First-principles data

the silicon nitride wet-etch step in which H2O cleaves the Si-N bond of the model cluster Si(NH2)2F-NHSiH3 in aqueous solution (+4 explicit H2O, pure H2O, associative) was studied in ωB97M-V/SMD//B3LYP-D4 (remark: this method missed its lab check), where its Gibbs energy change ΔG for forming the prereaction complex from the separated reactants at 25 °C equals 19.6 kJ mol⁻¹, its free energy of the Si–O bond-forming transition state TS1 relative to the isolated reactants at 25 °C equals 38.5 kJ mol⁻¹, its ΔG(INT1, adduct) at 25 °C relative to separated reactants equals 33.2 kJ mol⁻¹, its free energy of intermediate 2 (an adduct) with respect to the isolated reactants at 25 °C equals 59.3 kJ mol⁻¹, its G_rel of the 3rd intermediate (adduct, T = 25 °C, zero at isolated reactants) equals -22.6 kJ mol⁻¹ and its ΔG(isolated reactants → H-transfer TS4) at 25 °C equals 34.7 kJ mol⁻¹. the aqueous cleavage of the Ge-Ge bond of GeH3-GeH3 (a cluster model of germanium) by HF2⁻ (1 M etchant, +3 explicit H2O, direct reaction, no adduct formed) was studied in ωB97M-V/SMD//B3LYP-D4 (remark: this method missed its lab check), where its Gibbs energy change ΔG for forming the prereaction complex from the separated reactants at 25 °C equals 29.2 kJ mol⁻¹, its Gibbs free energy of the intermediate (bond cleaved, new group on the central atom) relative to the separated reactants at 25 °C equals 142.1 kJ mol⁻¹ and its G(product complex) − G(separated reactants) at 25 °C equals 22.4 kJ mol⁻¹. aqueous Si-O scission with HF as the etching species (Si(OSiH3)3-OSiH3 cluster for SiO2) (plus 3 explicit H2O, etchant conc. 1 M, proceeding associatively) was studied in ωB97M-V/SMD//B3LYP-D4 (remark: this method missed its lab check), where its Gibbs energy change ΔG for forming the prereaction complex from the separated reactants at 25 °C equals 35.0 kJ mol⁻¹, its ΔG at 25 °C from the separated reactants to the first transition state (Si–F bond formation with hydrogen transfer) equals 65.1 kJ mol⁻¹, its ΔG(INT1, adduct) at 25 °C relative to separated reactants equals 62.9 kJ mol⁻¹, its free energy of intermediate 2 (an adduct) with respect to the isolated reactants at 25 °C equals 50.2 kJ mol⁻¹ and its G(product complex) − G(separated reactants) at 25 °C equals 30.0 kJ mol⁻¹. the Ge–Si bond oxidation reaction between Ge(SiH3)(OH)2-SiH3 (cluster representation of SiGe) and the aqueous H2O2/NH3 system (1 mol dm⁻³ preassociated etchant, 3 further water molecules treated explicitly, oxidation in more than one elementary step) was studied in ωB97M-V/C-PCM//B3LYP-D4 (remark: this method missed its lab check), where its Gibbs energy change ΔG for forming the prereaction complex from the separated reactants at 25 °C equals 18.5 kJ mol⁻¹, its ΔG at 25 °C from the separated reactants to the first transition state (Si–O bond formation with hydrogen transfer) equals 44.5 kJ mol⁻¹, its free energy at 25 °C of the 1st intermediate, before bond scission, taking the separated reactants as zero equals 21.0 kJ mol⁻¹, its free energy of the second transition state (Ge–Si bond breaking) relative to the isolated reactants at 25 °C equals 45.4 kJ mol⁻¹, its Gibbs free energy of the second intermediate (bond cleaved, nothing in its place) relative to the separated reactants at 25 °C equals 8.1 kJ mol⁻¹ and its Gibbs energy of the third transition state relative to the separated reactants (Ge-O forms, Si-O forms and O-O breaks, 25 °C) equals 66.7 kJ/mol.